{"formula": "interstitial H near the interface of SiO2 on Si0.75Ge0.25(001) strained to Si", "case": "0.9 Å into the Si0.75Ge0.25 from interface 2, bonded to 2 Si at charge +1, bonded to 1 Si at charge -1", "xc": "HSE06 hybrid DFT", "remark": "one site in one model", "total spin magnetisation in charge state 0 [Bohr magnetons]": 1, "H–Si bond length, the shortest bond of the H atom, in charge state 0 [Å]": 1.54, "partial charge of the hydrogen atom from intrinsic atomic orbitals, charge state 0 [e]": -0.18, "largest Hirshfeld atomic magnetic moment, on Si, in charge state 0 [Bohr magnetons]": 0.32}
{"formula": "O_i in a-Ga-Zn-O (Ga:Zn = 5:1)", "case": "charge 0, as a peroxide ion, with O bonded to Ga at 1.89 Å, and O bonded to Ga at 1.93 Å, Ga at 1.96 Å", "xc": "r2SCAN meta-GGA", "remark": "a learned potential made the glass", "distance between the two bonded oxygen atoms [Å]": 1.473, "highest harmonic vibrational frequency of the defect atoms (host fixed) [cm^-1]": 907, "average Bader effective charge of the O in question [e]": -0.72}
{"formula": "wurtzite ZnO", "sg": "P63mc", "case": "Mn on Zn's site, in its lowest form at each charge", "xc": "HSE06 hybrid DFT", "remark": "not checked against measurements", "hydrostatic strain-induced shift in formation energy for charge state q = 0 at ΔV/V = -1.5% [meV]": 39, "hydrostatic strain-induced shift in formation energy for charge state q = 0 at ΔV/V = +1.5% [meV]": -38, "strain-induced shift in formation energy under -2% in-plane biaxial strain on (001), charge state q = 0 [meV]": 52, "strain-induced shift in formation energy under +2% in-plane biaxial strain on (001), charge state q = 0 [meV]": -65, "change in defect formation energy at -1% strain under uniaxial stress along [100] for charge state 0, most favorable orientation [meV]": 8, "change in defect formation energy at +1% strain under uniaxial stress along [100] for charge state 0, most favorable orientation [meV]": -9}
{"formula": "a-In2O3", "case": "In atom (bonded to 5 O; 3.82 Å from the defect) at an O vacancy holding one H (charge +1; as H on metal; the missing O was bonded to 4 In; nearest metals In at 1.8 Å, In at 2.6 Å, In at 2.6 Å, In at 3.6 Å and In at 3.6 Å)", "xc": "HSE06 on r2SCAN geometries", "remark": "such values missed their lab check, which had only other elements; a learned potential made the glass; includes a lasting rearrangement of the glass", "¹¹⁵In C_Q [MHz]": 150}
{"formula": "amorphous InGaZnO4 (cooled at 3 K/ps)", "case": "O atom (bonded to 1 In, 1 Ga and 1 Zn; 3.91 Å from the defect) at interstitial H (charge -1; as a hydroxyl; nearest metals Ga at 2.3 Å, Zn at 2.5 Å, Zn at 2.6 Å, In at 3.0 Å and Zn at 3.1 Å)", "xc": "r2SCAN meta-GGA", "remark": "not checked against measurements; a learned potential made the glass; it may ionize in a larger cell; metals trap two of the electrons, and in HSE06 such forms are almost never as stable as charge +1; without the cell's charged background, about 0.2 eV higher per unit of positive charge; with the core hole its sign may differ", "initial-state oxygen 1s core-electron binding energy minus its mean value in the film without defects [eV]": 0.05, "initial-state O 1s core-level binding energy shift relative to the same atom in the defect-free structure [eV]": 0.34}
{"formula": "β-ZrF4(100) + 1 ZrF4 unit", "case": "reaction Zr* + F* + Sn(acac)2(g) → Zr(acac)* + SnF(acac)(g) at the added Zr atom (originally bonded to 6 F), 1.54 nm² cell", "xc": "rev-vdW-DF2//r2SCAN+rVV10", "remark": "not checked against measurements", "energy change on ligand uptake [eV]": -0.97}
{"formula": "MoO2Cl2* + SiH3* → MoO2Cl* + SiH3Cl* step on the (112) surface of tetragonal MoSi2 with Si termination", "xc": "harmonic transition-state theory on optB88-vdW//rev-vdW-DF2", "remark": "the same calculation in rev-vdW-DF2 missed its lab check on barriers; the surface itself rearranges; only an estimate, as no saddle converged", "log10 of the reverse reaction rate per site in s⁻¹ at unit coverages and 300 °C": -13.8}
{"formula": "otherwise H-covered 4H-SiC(0001)", "case": "reaction SiHCl3(g) → SiHCl2* + Cl* (dissociative adsorption) at two neighbouring top atoms (bare Si and bare Si), 0.98 nm² cell", "xc": "HSE06-D3(BJ)//r2SCAN+rVV10", "remark": "not checked against measurements; its electronic state is in doubt", "reaction energy relative to the separated reactants [eV]": -3.39}
{"formula": "gas-phase dissociation SiMe2(NEt2)⁺ → SiMe2 + NEt2⁺ (rearranged)", "xc": "ωB97M-V//ωB97X-D3(BJ)", "remark": "not checked against measurements", "dissociation energy (T = 0 K) [eV]": 2.64}
{"formula": "a-In–Ga–Zn–O with cation ratio In:Ga:Zn = 5:1:6", "case": "O atom (bonded to 1 In and 2 Zn; 3.87 Å from the defect) at interstitial H (charge +1; as a hydroxyl; nearest metals Zn at 2.2 Å, Zn at 2.3 Å, Zn at 2.4 Å, In at 2.8 Å and In at 2.9 Å)", "xc": "HSE06 on r2SCAN geometries", "remark": "such values missed their lab check; a learned potential made the glass", "¹⁷O quadrupole coupling C_Q (eQV_zz/h) [MHz]": -2.44}
{"formula": "gas-phase dissociation (SiMe2OMe)2O⁻ (in loosely held pieces) → CH3Si(O)(CH3)OSi(CH3)2OCH3⁻ + CH3", "case": "parent molecule: 1,3-dimethoxytetramethyldisiloxane", "xc": "ωB97M-V//ωB97X-D3(BJ)", "remark": "not checked against measurements; the ion is at best metastable", "dissociation energy (T = 0 K) [eV]": 0.19}
{"formula": "a-SiO2 slab with 4.1 surface OH per nm²", "case": "reaction APTES → C9H22NO3Si* + H* (by N-H scission, opening one of the surface's Si-O bonds; APTES = (3-aminopropyl)triethoxysilane), 1.45 nm² cell, gas at 10 Pa", "xc": "transition-state theory on ωB97M-V//r2SCAN+rVV10", "remark": "r2SCAN+rVV10 missed its lab check on sticking probabilities; a lower path may exist; one patch of a glass that a learned potential made; the slab has a lower form; with estimated vibrations", "log10(k/s⁻¹) from the adsorbed state at 250 °C": 0.7}